First-principles data

compound & symmetry & case & method & remark & net magnetization [μB per atom] \\
\hline
bcc Fe (001) surface & Im-3m, No. 229 & 14.2 Å slab & GGA-PBE & - & 2.44 \\
FePd (11-20) surface & R-3m, No. 166 & 9.5 Å slab & GGA-PBE & - & 1.64 \\
Mn2IrPt & C2/m & (001) surface, 4.3 Å film & r²SCAN & not the ground state & 2.12 \\
AgCo & - & (11-20)-oriented slab, ≈8 Å thick, Ag → Pd substitution at the outermost Ag sites & GGA-PBEsol & - & 0.93 \\
hcp Ni (0001) surface & - & 15.9 Å slab & GGA-PBE & - & 0.64 \\
MgEu & Pm-3m & (110) surface, 11.3 Å film & PW91 & - & 3.65 \\
AgCo2Cu (110) surface & P4mm, No. 99 & 5.7 Å slab & GGA-PBE & - & 0.91 \\
CoOSZn (11-20) surface & P3m1, No. 156 & 6.9 Å slab & LDA & - & 0.74 \\
CoIr2 (001) surface & C2/c, No. 15 & 6.5 Å slab & r²SCAN & doubtful & 0.71 \\
CrGeTe2 & Pnnm & (001) surface, 8.1 Å film & LDA & - & 1.00 \\
CoCu2Ti & Pmmm, No. 47 & - & GGA-PBEsol & - & 0.09 \\
CdI2-type FeI2 & - & - & r2SCAN+rVV10 & not the ground state & 1.33 \\
CoRh & - & (001)-oriented slab, ~8 Å slab cut parallel to {10-11} of the hexagonal parent structure, with Pt occupying the outermost Co sites & GGA-PBE & - & 0.72 \\
O4PV (100) surface & I-4, No. 82 & 5.2 Å slab & GGA-PBE & - & 0.33 \\
Co6IrPd3 & Pm, No. 6 & - & GGA-PBEsol & doubtful & 1.17 \\
MnZn & Pm-3m & (110) surface, 8.5 Å film & LDA & not the ground state & 1.46 \\
FeNi (11-20) surface & R-3m, No. 166 & 6.2 Å slab & GGA-PBE & - & 1.73 \\
CoFe5Ni2 (010) surface & Cmm2, No. 35 & 7.7 Å slab & GGA-PBEsol & - & 2.00 \\
2H-Te2V & P63/mmc, No. 194 & ultrathin sheet, layer count 2 & LDA & - & 0.29 \\
GeSiW & - & (110)-oriented slab, ≈14 Å thick, Ge → Ti substitution at the outermost Ge sites & GGA-PBE & - & 0.12 \\
CoF4Ni (010) surface & Cmmm, No. 65 & 6.7 Å slab & r2SCAN+rVV10 & - & 0.83 \\
AgAl2Co & - & (110)-oriented slab, film thickness ~8 Å, plane indexed on the ordered lattice & GGA-PBE & - & 0.00 \\
FeW & Pm-3m, No. 221 & - & SCAN & - & 0.96 \\
FeLaSi (100) surface & P4/nmm, No. 129 & 6.1 Å slab & GGA-PBEsol & - & 0.33 \\